{"compound": "MgZn5Se2Te4", "space_group": "P3m1", "method": "PET-MAD-S 1.6 (machine-learned potential)", "formation energy from the elements [eV atom⁻¹]": -0.73}
{"compound": "Ni₃Pd", "space_group": "I4/mmm", "method": "EAM (force field)", "remark": "without LO-TO splitting", "maximum zone-center phonon frequency (no LO-TO splitting) [cm-1]": 280}
{"compound": "W₂SSe₃", "space_group": "P3m1", "method": "r2SCAN+D3(BJ)", "VRH shear modulus G [GPa]": 41.13, "polycrystalline Young's modulus (Hill) [GPa]": 99.26, "C11 [GPa]": 217.1, "C12 [GPa]": 46.10, "C13 [GPa]": 11.25}
{"compound": "Ni₃ZnO₇", "space_group": "R3̄", "system": "(0001) biaxial strain, ε = +1%", "method": "HSE06 hybrid DFT", "computed E_g (direct) [eV]": 2.599, "strain energy E_s [meV/atom]": 2.329, "half-trace of the in-plane stress tensor (compression negative) [GPa]": 3.780}
{"compound": "Y3PdIn5", "space_group": "P-62m", "system": "-0.75% uniaxial strain along [1-100]", "method": "HSE06 hybrid DFT", "atomic volume [Å³ per atom]": 23.9}
{"compound": "Zn₃Se₂Te", "space_group": "I4̄m2", "system": "+3% [100] uniaxial strain", "method": "PBE0-1/3", "computed bandgap energy [eV]": 3.10}
{"compound": "Cs₂GaInI₆", "space_group": "P4/mmm", "method": "MACE-MPA-0 (machine-learned potential)", "remark": "without LO-TO splitting", "maximum zone-center phonon frequency (no LO-TO splitting) [cm-1]": 122}
{"compound": "2H-tantalum(IV) selenide", "space_group": "P6₃/mmc", "system": "-3% [112̄0] uniaxial strain", "method": "r2SCAN+D3(BJ)", "density of states N(E) averaged over approximately E_F ± 0.2 eV [states/eV per atom]": 0.760, "strain energy E_s [meV/atom]": 9.846, "σ (uniaxial, tension positive) [GPa]": -4.974}
{"compound": "ScGa₅B₂N₈", "space_group": "P3m1", "system": "cell parameters taken from ScAl₅B₂N₈", "method": "TM", "harmonic average of the effective mass of holes over crystal directions [mₑ]": 0.728}
{"compound": "CsYS₂", "space_group": "R3̄m", "method": "WC", "harmonic average of the effective mass of holes over crystal directions [mₑ]": 0.562}
{"compound": "yttrium tribromide", "space_group": "R3̄", "method": "MACE-MPA-0+D3(BJ) (machine-learned potential)", "bulk modulus K [GPa]": 12}
{"compound": "Fe₆Al₂SnPb₃", "space_group": "Imm2", "system": "at p = 9 GPa", "method": "MACE-MPA-0 (machine-learned potential)", "atomic volume [Å³ per atom]": 16.9}